* SiO2: α-quartz with 1 O and 1 P added, and 1 Si removed, in charge state +1, structure b118a6: PBEsol E − E_start -0.27 eV